Calculated properties

formula	symmetry	functional	atomic volume [Å³/atom]
Ga<sub>2</sub>CaSb<sub>2</sub>O<sub>7</sub>	R32	r2SCAN+rVV10	15.6